{"compound": "4H-CSi", "system": "point defect H_C, 4H polytype, quasi-cubic (k) C site, charge -1, H relaxed off the site, no free-carrier scattering, averaged over directions", "method": "PBEsol (partly with r2SCAN force constants) + T-matrix and Boltzmann transport", "remark": "the same calculation in r2SCAN missed its lab check on dopants that give free carriers; the defect's scattering is probably a little low; from a small supercell, whose images affect the defect strongly; rough, as a distortion around the defect is nearly unstable", "critical defect concentration for a 10% drop in κL at 300 K [per cm³]": 9.4e+17, "critical defect concentration for a 50% drop in κL at 300 K [per cm³]": 1.8e+19}